Computed values

* HfZr2CN2 (space group Imm2, #44): PBE longest distance from Hf to its first shell of neighbours 2.306 Å
* HfRhSi (space group P-62m, #189): PBEsol volume 15.3 Å³ per atom
* Cd3Bi2S2Cl8 (space group C2/m, #12): PET-OMAD-S+D3(BJ) (machine-learned potential) (remark: without LO-TO splitting) highest zone-center phonon frequency 355 cm⁻¹
* Cs4ZrSnI12 (space group R-3m, #166), +2.25% biaxial strain in the (11-20) plane: HSE06@PBE calculated band gap 1.35 eV
* Mg2GaVP4 (space group I-4): r2SCAN+D3(BJ)-ATM formation energy -0.42 eV per atom
* α′-Ag3In (space group Pm-3m, #221), at 20 GPa: SCAN (remark: doubtful) density of states within about 0.2 eV of the Fermi level 0.243 states/eV per atom
* TiNbAlC (space group P-6m2, #187), +0.8% biaxial strain in the (0001) plane: PET-OMAD-S (machine-learned potential) volume 14.1 Å³ per atom
* In3GaTe2Se2 (space group P3m1, #156): r2SCAN+D4 calculated smallest direct gap 0.661 eV